Simulation summary

## amorphous SiO2/HfO2 stack with an oxide layer whose cations are 50% barium and 50% titanium
r²SCAN results
remark: a learned potential made the glass
added thickness: 2.79 Å
energy per cation from its crystalline oxide: -0.958 eV

## P2_1/m HfSe3(001)/P4/nmm LaOBr(001) heterojunction
r2SCAN+rVV10 with HSE06 band edges results
valence offset (film less substrate): 1.99 eV
conduction offset (film less substrate): -2.21 eV